First-principles data

r²SCAN gives a substitutional tin impurity at the titanium site (3-fold site) in Ti8C5 in R-3m, rhombohedral (1 of 16 replaced) a density of states within about 0.4 eV of the Fermi energy of 0.448 states/eV per atom. LDA predicts that In substituting for Co in MnCo2Ge in Fm-3m (1 in 16) has a density of states within about 0.4 eV of the Fermi energy of 0.588 states/eV per atom, a M_tot per cell of 40.15 μ_B and a maximum spin magnetic moment on a single atom of 2.975 μ_B. HSE06 gives Y6Si2PTe3 in C2/m a density of states within about 0.4 eV of the Fermi energy of 0.202 states/eV per atom. r²SCAN predicts that a substitutional gallium impurity at the indium site in InAgSe2 in R-3m, rhombohedral (1 of 7 replaced) has a density of states within about 0.4 eV of the Fermi energy of 0.279 states/eV per atom. MS-PBEl predicts that Ga2Ni3Ba in P-1, triclinic has a density of states within about 0.4 eV of the Fermi energy of 0.666 states/eV per atom. optB86b-vdW predicts that AuCo2Te4 in I4_1/amd, tetragonal has a density of states within about 0.4 eV of the Fermi energy of 0.405 states/eV per atom. r2SCAN+rVV10 predicts that In substituting for Ag in AgCuSn in F-43m (1 in 8) has a density of states within about 0.4 eV of the Fermi energy of 0.350 states/eV per atom. r²SCAN gives a substitutional yttrium impurity at the hafnium site in NiHfP in Pnma, orthorhombic (1 of 8 replaced) a density of states within about 0.4 eV of the Fermi energy of 0.458 states/eV per atom. MS-B86bl predicts that Co2Y5Si in Fmmm, orthorhombic has a density of states within about 0.4 eV of the Fermi energy of 0.983 states/eV per atom. r²SCAN gives a neutral vanadium monovacancy in PtCo2V in P4/mmm, tetragonal (calculated in a cell of 32 atoms) (remark: doubtful) a density of states within about 0.4 eV of the Fermi energy of 0.690 states/eV per atom, a spin polarization near the Fermi level of -78.14 %, a M_tot per cell of 12.01 μ_B and a maximum spin magnetic moment on a single atom of 1.680 μ_B. GGA-PBEsol predicts that AlTi3Mg2S8 in R-3m, rhombohedral has a density of states within about 0.4 eV of the Fermi energy of 0.560 states/eV per atom, a spin polarization near the Fermi level of 23.84 % and a maximum spin magnetic moment on a single atom of 0.385 μ_B. r2SCAN+SOC predicts that Pt substituting for Pb in PbO2 in Pnma (1 in 8) (remark: doubtful: the average over energy may be far from the value at the Fermi level itself, and can even change the other way) has a density of states within about 0.4 eV of the Fermi energy of 0.154 states/eV per atom.